When Na6S5O in No. 157 is calculated with PBEsol, the wavenumber of the lowest-lying optical phonon at the Brillouin zone centre (negative if imaginary) is 28.91 1/cm.

When ScAu2 in No. 139 is calculated with r2SCAN, the wavenumber of the lowest-lying optical phonon at the Brillouin zone centre (negative if imaginary) is 92.02 1/cm.

We ran LDA on an atomically thin sheet of MoSe2 (ε_biax = +2% in plane) and found that its wavenumber of the lowest-lying optical phonon at the Brillouin zone centre (negative if imaginary) is 167.8 1/cm.

When FePb2 in No. 136 is calculated with PBEsol, the wavenumber of the lowest-lying optical phonon at the Brillouin zone centre (negative if imaginary) is 21.55 1/cm.

We ran PET-MAD-S 1.6 (machine-learned potential) on TiSiO4 in Cmmm and found that its wavenumber of the lowest-lying optical phonon at the Brillouin zone centre (negative if imaginary) is 107.2 1/cm.

We ran LDA on CuLi2Sn in No. 225 and found that its wavenumber of the lowest-lying optical phonon at the Brillouin zone centre (negative if imaginary) is 79.23 1/cm.

When AsPO5 in No. 9 is calculated with MACE-MPA-0 (machine-learned potential), the wavenumber of the lowest-lying optical phonon at the Brillouin zone centre (negative if imaginary) is 64.01 1/cm.

When AlBAs2 in No. 160 (with the lattice vectors of GaBAs2) is calculated with SevenNet-l3i5 (machine-learned potential), the wavenumber of the lowest-lying optical phonon at the Brillouin zone centre (negative if imaginary) is 89.84 1/cm.

When Ba2LaTaO6 in No. 148 is calculated with PBEsol, the wavenumber of the lowest-lying optical phonon at the Brillouin zone centre (negative if imaginary) is 31.34 1/cm.

When antiperovskite Ca3SnO in Pm-3m is calculated with MACE-MPA-0 (machine-learned potential), the wavenumber of the lowest-lying optical phonon at the Brillouin zone centre (negative if imaginary) is 111.1 1/cm.

When α-Ti in P63/mmc is calculated with SevenNet-l3i5 (machine-learned potential), the wavenumber of the lowest-lying optical phonon at the Brillouin zone centre (negative if imaginary) is 89.28 1/cm.

When NaAg3Cl4 in No. 215 is calculated with PET-OMat-S (machine-learned potential), the wavenumber of the lowest-lying optical phonon at the Brillouin zone centre (negative if imaginary) is 23.51 1/cm.

In experiments on unstrained CaMgC2O6 (dolomite, R-3), the refractive index is 1.6 (powder, at 589 nm, average over orientations) and the size of the birefringence is 0.176 (at 589 nm). We ran PBEsol on CaMgC2O6 in R-3 (on the lattice of CaCdC2O6) and found that its wavenumber of the lowest-lying optical phonon at the Brillouin zone centre (negative if imaginary) is 148.3 1/cm, its ⟨ε∞⟩ is 2.725, its isotropically averaged refractive index n(λ → ∞) is 1.651 and its ne − no is -0.192.

We ran PBEsol on TaW in Cmmm and found that its wavenumber of the lowest-lying optical phonon at the Brillouin zone centre (negative if imaginary) is 141.7 1/cm.

When LaMnCu2 in No. 123 is calculated with PET-OMat-S (machine-learned potential) (remark: not the ground state), the wavenumber of the lowest-lying optical phonon at the Brillouin zone centre (negative if imaginary) is 81.83 1/cm.

When SiGe in No. 166 (under biaxial strain of +2% in the (10-10) plane) is calculated with LDA, the wavenumber of the lowest-lying optical phonon at the Brillouin zone centre (negative if imaginary) is 85.69 1/cm.

We ran MACE-MPA-0 (machine-learned potential) on La2CoGeO6 in P4/mmm and found that its wavenumber of the lowest-lying optical phonon at the Brillouin zone centre (negative if imaginary) is -35.27 1/cm.

When PbSiGe2 in No. 8 is calculated with PET-OMat-S (machine-learned potential), the wavenumber of the lowest-lying optical phonon at the Brillouin zone centre (negative if imaginary) is 33.62 1/cm.

When Li18Ga5Si3 in P3m1 is calculated with PET-OMat-S (machine-learned potential), the wavenumber of the lowest-lying optical phonon at the Brillouin zone centre (negative if imaginary) is 34.09 1/cm.

We ran PBEsol on YInN2 in No. 166 and found that its wavenumber of the lowest-lying optical phonon at the Brillouin zone centre (negative if imaginary) is 108.9 1/cm, its ⟨ε∞⟩ is 8.816 and its isotropically averaged refractive index n(λ → ∞) is 2.969.

We ran PBE+D3(BJ) on Al2AsP in P-4m2 (+3% uniaxial strain along [001]) and found that its wavenumber of the lowest-lying optical phonon at the Brillouin zone centre (negative if imaginary) is 116.6 1/cm and its ⟨ε∞⟩ is 8.757.

In the lab, HfSiO4 (phase not stated) shows an electronic permittivity of 3.8. When hafnon (HfSiO4) is calculated with PBEsol, the wavenumber of the lowest-lying optical phonon at the Brillouin zone centre (negative if imaginary) is 135.6 1/cm, the ⟨ε∞⟩ is 3.969, the isotropically averaged refractive index n(λ → ∞) is 1.992 and the ne − no is 0.058.

When SrZrN2 in R-3m is calculated with PET-MAD-S 1.6 (machine-learned potential), the wavenumber of the lowest-lying optical phonon at the Brillouin zone centre (negative if imaginary) is 101.6 1/cm.

When Ga3AlN4 in No. 215 (under biaxial strain of -1% in the (001) plane) is calculated with PBEsol, the wavenumber of the lowest-lying optical phonon at the Brillouin zone centre (negative if imaginary) is 189.0 1/cm, the ⟨ε∞⟩ is 5.475, the isotropically averaged refractive index n(λ → ∞) is 2.340 and the ne − no is 0.006.